Calculated properties

Within r2SCAN+rVV10, Cu2SiSe2S in Cmc21 is found to have a shear modulus of 34 GPa and a Young's modulus of 90 GPa.

Ir1 Os3 in Pmmn, orthorhombic was studied in r2SCAN, where its shear modulus equals 249 GPa and its Young's modulus equals 624 GPa.

half-Heusler MgNiBi in F-43m, cubic was studied in r2SCAN, where its shear modulus equals 39 GPa and its Young's modulus equals 101 GPa.

Cs2 Pd9 Pt6 Te30 in P-31m, trigonal was studied in r2SCAN, where its shear modulus equals 23 GPa and its Young's modulus equals 60 GPa.